Formula  Symmetry  System  Theory  Remark  Result  observed
ScIn2YO6  P1  -  r2SCAN  doubtful  hole effective mass mh* harmonically averaged over directions 3.391 mₑ  -
AgBC4P3N  R3m  -  r2SCAN  doubtful  hole effective mass mh* harmonically averaged over directions 1.620 mₑ  -
PdV2SrSe8  P-3  -  r2SCAN+D3(BJ)  -  hole effective mass mh* harmonically averaged over directions 0.862 mₑ  -
PbAgAsO4  P-1  -  r2SCAN  -  hole effective mass mh* harmonically averaged over directions 2.371 mₑ  -
Y2Se3  R-3c  -  PBEsol  -  hole effective mass mh* harmonically averaged over directions 0.417 mₑ; polycrystalline shear modulus in the Voigt-Reuss-Hill approximation 20.10 GPa; E_VRH 54.61 GPa; elastic tensor component C11 89.57 GPa; elastic tensor component C12 56.78 GPa  -
Mn3CoMgO8  P6_3mc  -  PBEsol  not the ground state; doubtful: the gap is so narrow that the bands may be inverted  hole effective mass mh* harmonically averaged over directions 6.201 mₑ  -
Al4TeSe2S  Pm  -  rVV10  -  hole effective mass mh* harmonically averaged over directions 0.412 mₑ; polycrystalline shear modulus in the Voigt-Reuss-Hill approximation 15.69 GPa; E_VRH 39.85 GPa; ν (Hill average) 0.270  -
SnBaN2  I-42d  -  mBEEF  -  hole effective mass mh* harmonically averaged over directions 1.326 mₑ  -
Ag4C2SO5  Pm  -  HSEsol  doubtful  hole effective mass mh* harmonically averaged over directions 0.901 mₑ  -
PdTiGe  F-43m  -  PBEsol  -  hole effective mass mh* harmonically averaged over directions 0.836 mₑ; polycrystalline shear modulus in the Voigt-Reuss-Hill approximation 54.70 GPa; E_VRH 146.3 GPa; elastic tensor component C11 193.5 GPa; elastic tensor component C12 127.7 GPa  -
Al3CuAs2Te2  P-4m2  -  optB88-vdW  doubtful  hole effective mass mh* harmonically averaged over directions 0.285 mₑ  -
Hg3CdF8  Pm  -  r2SCAN+SOC  -  hole effective mass mh* harmonically averaged over directions 4.239 mₑ; formation energy referenced to the Pnma phases of HgF2 and CdF2 1.364 meV atom⁻¹  -
InSnPSe  P3m1  -  TASK  -  hole effective mass mh* harmonically averaged over directions 0.226 mₑ  -
NbGaSr2O6  I4/m  -  LDA  doubtful  hole effective mass mh* harmonically averaged over directions 1.639 mₑ  -
Al2SeSCl2  P-1  -  vdW-DF-cx  -  hole effective mass mh* harmonically averaged over directions 1.897 mₑ  -
BaLi2Na2P2  R-3m  -  SG4  doubtful  hole effective mass mh* harmonically averaged over directions 0.444 mₑ  -
In3Sc4N7  R3m  -  r2SCAN  -  hole effective mass mh* harmonically averaged over directions 0.432 mₑ  -
BaPb2Br5Cl  Cm  -  PBEsol  doubtful  hole effective mass mh* harmonically averaged over directions 2.631 mₑ  -
Be3Zn3SeTe5  P3m1  -  LDA  -  hole effective mass mh* harmonically averaged over directions 0.309 mₑ  -
Tl2AgNaS2Se2  C2  -  TASK  -  hole effective mass mh* harmonically averaged over directions 0.500 mₑ  -
Li2NbAsO6  R-3  -  optPBE-vdW  -  hole effective mass mh* harmonically averaged over directions 2.167 mₑ  -
ZnGeTeO6  P312  -  r2SCAN  -  hole effective mass mh* harmonically averaged over directions 3.320 mₑ  -
Li2CaTiO4  I-42m  -  r2SCAN+SOC  -  hole effective mass mh* harmonically averaged over directions 3.071 mₑ  -
Al2Au2SeS3  Pm  -  r2SCAN+rVV10+SOC  -  hole effective mass mh* harmonically averaged over directions 0.304 mₑ; formation energy referenced to the Pccm phases of AuAlS2 and AuAlSe2 1.278 meV atom⁻¹  -
YInAl2N4  I-4  -  MS1  doubtful  hole effective mass mh* harmonically averaged over directions 1.392 mₑ  -
HgNa2GeSSe3  Cm  -  TM  -  hole effective mass mh* harmonically averaged over directions 1.032 mₑ  -
Sb2Te3  Pnma  -  r2SCAN+D3(BJ)  -  hole effective mass mh* harmonically averaged over directions 0.283 mₑ; maximum zone-centre phonon frequency ω_max of the modelled cell 178.4 cm-1  Sb2Te3 (R-3m): hole mass = 0.34 m_e (lower valence band, pocket principal axis m2)
cubic perovskite HgCsF3  Pm-3m  -1.2% (111) biaxial strain  r2SCAN  doubtful  hole effective mass mh* harmonically averaged over directions 0.865 mₑ  -
NbAg3Se3Te  R3m  -  PBEsol  -  hole effective mass mh* harmonically averaged over directions 0.532 mₑ; polycrystalline shear modulus in the Voigt-Reuss-Hill approximation 12.51 GPa; E_VRH 32.27 GPa; elastic tensor component C11 44.15 GPa; elastic tensor component C12 17.04 GPa  -
AlSb2O4Br  P4/mmm  -  LDA  -  hole effective mass mh* harmonically averaged over directions 0.614 mₑ  -
NbScPb2O6  P4/mmm  -  r2SCAN  doubtful  hole effective mass mh* harmonically averaged over directions 0.499 mₑ  -
AlIn5Sb6  Pmm2  -  r2SCAN  -  hole effective mass mh* harmonically averaged over directions 0.059 mₑ  -